Computed values

Mg3PAs (No. 67)
functional: DFT (PBE)
heat of formation: -0.5 eV/atom

PtCu5 (No. 10)
functional: DFT-LDA
remark: doubtful: it includes the strain energy of another functional's geometry
heat of formation: 0.0 eV/atom

TaTiCo6 (P-6m2)
functional: PET-OMat-S (machine-learned potential)
heat of formation: -0.2 eV/atom

LaOBiSe2 (No. 129)
functional: SevenNet-l3i5+D3(BJ) (machine-learned potential)
heat of formation: -1.8 eV/atom

Cd5Mg2S7 (No. 160)
functional: PET-OMat-S (machine-learned potential)
heat of formation: -0.9 eV/atom

ordered ZrS0.4Se1.6 (No. 164)
functional: optB88-vdW
heat of formation: -1.5 eV/atom

ordered Sn0.25Ge0.25Si0.5P (No. 82)
functional: RPBE
remark: doubtful: it includes the strain energy of another functional's geometry
heat of formation: 0.1 eV/atom

ordered Pd2Ge0.5Si0.5 (No. 59)
functional: DFT (PBE)
heat of formation: -0.4 eV/atom

Sc2CS (P3m1)
functional: DFT (PBE)
heat of formation: -0.9 eV/atom

Zr3Ti4N7 (No. 71)
functional: PET-OMat-S (machine-learned potential)
heat of formation: -1.7 eV/atom

ordered Hf0.5Ti0.5IrSi2 (No. 6)
functional: rev-vdW-DF2
remark: doubtful: it includes the strain energy of another functional's geometry
heat of formation: -0.4 eV/atom

ScBiO3 (No. 8)
functional: MACE-MPA-0 (machine-learned potential)
heat of formation: -2.4 eV/atom

IrPtNi2Si4 (No. 6)
functional: SevenNet-l3i5 (machine-learned potential)
heat of formation: -0.6 eV/atom

SrMgCuSb2 (No. 156)
functional: DFT (PBEsol)
heat of formation: -0.5 eV/atom

Li2TaPO6 (No. 148)
functional: SevenNet-0 (machine-learned potential)
heat of formation: -2.3 eV/atom

Ti2GeO6 (No. 5)
functional: MACE-MPA-0+D3(BJ) (machine-learned potential)
heat of formation: -2.7 eV/atom

ordered Sn0.875Ge0.125O (No. 8)
functional: PW91
remark: doubtful: it includes the strain energy of another functional's geometry
heat of formation: -1.1 eV/atom

MoFe2Al (No. 139)
functional: DFT (PBEsol)
heat of formation: -0.2 eV/atom

CaHfMoO6 (No. 216)
functional: DFT (PBE)
heat of formation: -2.7 eV/atom

SnO2 (No. 15)
functional: MACE-MPA-0 (machine-learned potential)
heat of formation: -1.6 eV/atom
lab value: SnO2 (tetragonal, P42/mnm): formation enthalpy = -577.6 kJ/mol (298.15 K)

SnPbS2 (No. 166)
functional: DFT (PBEsol)
heat of formation: -0.5 eV/atom

MoSeTe (P-3m1)
functional: DFT (PBE)
remark: doubtful: it includes the strain energy of another functional's geometry
heat of formation: -0.4 eV/atom

Na3Cl2Br (No. 71)
functional: WC
heat of formation: -1.9 eV/atom

LuGa2AlS6 (R3)
functional: DFT (PBEsol)
heat of formation: -1.0 eV/atom